DFT results

## zinc-blende InP [F-43m], Sb on In's site, charge +2
r2SCAN results
displacement of Sb from the lattice site: 0.00 Å

## wurtzite aluminium nitride [P6₃mc], Sb at the Al position, net charge +2 e
r2SCAN results
displacement of Sb from the lattice site: 0.03 Å

## zinc-blende gallium monophosphide, Sb at the P position, zero net charge
r2SCAN results
displacement of Sb from the lattice site: 0.00 Å

## zinc-blende indium monoarsenide, Sb at the As position, zero net charge
r2SCAN results
displacement of Sb from the lattice site: 0.00 Å

## c-boron monoarsenide, Sb at the As position, zero net charge
r2SCAN results
displacement of Sb from the lattice site: 0.00 Å

## wurtzite zinc monoxide, Sb at the Zn position, net charge +1 e
r2SCAN results
displacement of Sb from the lattice site: 0.24 Å